Simulation summary

Calculations on Sb2Se2Te (#166) (+3% (0001) biaxial strain, out-of-plane dimension fixed) with PBE+D3(BJ) yield an E_strained − E_unstrained of 16.18 meV atom⁻¹ and a half-trace of the in-plane stress tensor (compression negative) of 2.935 GPa.
With PET-OMAD-S (machine-learned potential), we obtain for VSiC2 (P3m1) (-0.8% biaxial strain in the (0001) plane) an E_strained − E_unstrained of 1.737 meV atom⁻¹ and a half-trace of the in-plane stress tensor (compression negative) of -3.224 GPa.
Calculations on ZrTi3O8 (#21) (under biaxial strain of +2.4% in the (010) plane) with rigid-ion Morse (force field) yield an E_strained − E_unstrained of 13.66 meV atom⁻¹ and a half-trace of the in-plane stress tensor (compression negative) of 7.337 GPa.
Calculations on Mo4S7Se (#6) (uniaxial strain ε = +1.5% along [010]) with PBE+D3(BJ) yield an E_strained − E_unstrained of 2.357 meV atom⁻¹ and a longitudinal stress in uniaxial tension (+) or compression (−) of 2.980 GPa.
With GFN1-xTB (tight binding), we obtain for Al3PAs2 (#156) (+1.5% (11-20) biaxial strain, out-of-plane dimension fixed) an E_strained − E_unstrained of 4.705 meV atom⁻¹ and a half-trace of the in-plane stress tensor (compression negative) of 2.239 GPa.
Calculations on chalcopyrite CuInSe2 (I-42d) (+2% biaxial strain in the (001) plane) with GGA-PBE yield an E_strained − E_unstrained of 3.342 meV atom⁻¹ and a half-trace of the in-plane stress tensor (compression negative) of 1.114 GPa.
With PET-OMat-S+D3(BJ) (machine-learned potential), we obtain for Ga3AlP2As2 (#8) (+1.5% strain along [001], no Poisson relaxation) an E_strained − E_unstrained of 2.160 meV atom⁻¹ and a longitudinal stress in uniaxial tension (+) or compression (−) of 2.106 GPa.
With GGA-PBE, we obtain for Ba3Ti2ZrO9 (#65) (-2.4% (001) biaxial strain, out-of-plane dimension fixed) an E_strained − E_unstrained of 21.05 meV atom⁻¹ and a half-trace of the in-plane stress tensor (compression negative) of -10.55 GPa.
With SevenNet-l3i5 (machine-learned potential), we obtain for Nowotny–Juza LiMgAs (uniaxial strain ε = +0.75% along [001]) an E_strained − E_unstrained of 0.235 meV atom⁻¹ and a longitudinal stress in uniaxial tension (+) or compression (−) of 0.504 GPa.
Calculations on PbF2 (#19) (+6.75% [100]/[010] shear strain) with GGA-PBEsol yield an E_strained − E_unstrained of 10.10 meV atom⁻¹ and a τ_shear of 2.708 GPa.
With PET-MAD-S 1.6+D3(BJ) (machine-learned potential), we obtain for MgZn4S3Se2 (#160) (under biaxial strain of -1.6% in the (0001) plane) an E_strained − E_unstrained of 4.629 meV atom⁻¹ and a half-trace of the in-plane stress tensor (compression negative) of -2.235 GPa.
With PET-MAD-S 1.6 (machine-learned potential), we obtain for Pd2SiGe (#4) (-3% strain along [010], no Poisson relaxation) an E_strained − E_unstrained of 10.89 meV atom⁻¹ and a longitudinal stress in uniaxial tension (+) or compression (−) of -7.926 GPa.
With rigid-ion Morse (force field), we obtain for Sr2ZrTiO6 (#87) (uniaxial strain ε = +1% along [001]) an E_strained − E_unstrained of 0.844 meV atom⁻¹ and a longitudinal stress in uniaxial tension (+) or compression (−) of 2.032 GPa.
With r2SCAN+rVV10, we obtain for Sn2Ge2SSe3 (#6) (under biaxial strain of -3% in the (001) plane) an E_strained − E_unstrained of 13.58 meV atom⁻¹ and a half-trace of the in-plane stress tensor (compression negative) of -3.006 GPa.
Calculations on ScGaN2 (#156) (+4.5% (11-20) biaxial strain, out-of-plane dimension fixed) with LDA yield an E_strained − E_unstrained of 53.33 meV atom⁻¹ and a half-trace of the in-plane stress tensor (compression negative) of 13.97 GPa.
With r2SCAN+D3(BJ)-ATM, we obtain for In3GaSe4 (Cm) (+2.4% uniaxial strain along [010]) an E_strained − E_unstrained of 3.195 meV atom⁻¹ and a longitudinal stress in uniaxial tension (+) or compression (−) of 1.467 GPa.
With SevenNet-l3i5 (machine-learned potential), we obtain for a two-dimensional (2D) nanosheet of WMoTe4 (ε_biax = +0.8% in plane) an E_strained − E_unstrained of 1.432 meV atom⁻¹ and an average in-plane stress σ2D (+ tensile, − compressive) of 0.767 N/m.
With SevenNet-l3i5 (machine-learned potential), we obtain for Zr6FeTe2 (#189) (+0.75% [0001]/[11-20] shear strain) an E_strained − E_unstrained of 0.164 meV atom⁻¹ and a τ_shear of 0.328 GPa.
With GGA-PBE, we obtain for CuPt-ordered InGaSb2 (R3m) (-2.4% biaxial strain in the (0001) plane) an E_strained − E_unstrained of 12.15 meV atom⁻¹ and a half-trace of the in-plane stress tensor (compression negative) of -2.355 GPa.
With GGA-PBEsol, we obtain for LaBiAl2O6 (#132) (uniaxial strain ε = +0.5% along [100]) an E_strained − E_unstrained of 0.204 meV atom⁻¹ and a longitudinal stress in uniaxial tension (+) or compression (−) of 1.508 GPa.
With PET-OMat-S (machine-learned potential), we obtain for MoRu9 (#187) (under biaxial strain of -1% in the (0001) plane) an E_strained − E_unstrained of 5.346 meV atom⁻¹ and a half-trace of the in-plane stress tensor (compression negative) of -6.276 GPa.
Calculations on Y2ScInN4 (Cm) (-2% biaxial strain in the (001) plane) with GGA-PBEsol yield an E_strained − E_unstrained of 12.22 meV atom⁻¹ and a half-trace of the in-plane stress tensor (compression negative) of -7.692 GPa.
Calculations on AlIn3O6 (#146) (under biaxial strain of -0.8% in the (0001) plane) with PET-OMat-S (machine-learned potential) yield an E_strained − E_unstrained of 1.757 meV atom⁻¹ and a half-trace of the in-plane stress tensor (compression negative) of -2.902 GPa.
Calculations on ZnCo2S4 (Fd-3m) (+2.4% biaxial strain in the (110) plane) with PET-OMAD-S (machine-learned potential) yield an E_strained − E_unstrained of 10.52 meV atom⁻¹ and a half-trace of the in-plane stress tensor (compression negative) of 4.530 GPa.